compound & symmetry & system & theory & remark & ¹⁷O quadrupole coupling constant [MHz] \\
\hline
monoclinic HfO2 & P21/c & vacancy of Hf next to a vacancy of O, charge -3, spin 1/2, on the O site with 3 Hf at a mean 2.08 Å, about C1 symmetry, nucleus: O with 4 Hf at 2.15 to 2.23 Å, 2.23 Å from the atom with the most spin & PBEsol on HSE06 geometries & the sign means little, as η is near 1 & -0.56 \\